{"formula": "monoclinic HfO2", "sg": "P21/c, monoclinic", "case": "Ti–Li defect pair (Ti_Hf–Li_i), charge 0, spin 1/2, about C1 symmetry, nucleus: Ti with 7 O at 2.02 to 2.41 Å and 1 Li at 2.31 Å, part of the defect and with the most spin", "xc": "hybrid DFT (HSE06)", "remark": "transition-metal guests' couplings missed their lab check; much of the isotropic part may be the PAW potential's error; the orbital term is left out, and may be large", "smallest-magnitude principal value of the ⁴⁷Ti hyperfine tensor [MHz]": 9.76, "⁴⁷Ti principal hyperfine coupling constant (intermediate in magnitude) [MHz]": 47.2, "⁴⁷Ti hyperfine matrix eigenvalue with the largest absolute value [MHz]": 70.1, "core contribution to A_iso(⁴⁷Ti) [MHz]": 60.2}
{"formula": "rutile TiO2", "sg": "P42/mnm, tetragonal", "case": "Al–Mg defect pair (Al_Ti–Mg_Ti), charge 0, spin 1/2, about C1 symmetry, nucleus: Ti with 6 O at 1.79 to 2.23 Å, 2.23 Å from the atom with the most spin", "xc": "hybrid DFT (HSE06)", "remark": "a lower, rearranged state exists", "smallest-magnitude principal value of the ⁴⁷Ti hyperfine tensor [MHz]": 0.63, "⁴⁷Ti principal hyperfine coupling constant (intermediate in magnitude) [MHz]": 0.93, "⁴⁷Ti hyperfine matrix eigenvalue with the largest absolute value [MHz]": 1.04, "core contribution to A_iso(⁴⁷Ti) [MHz]": -0.24}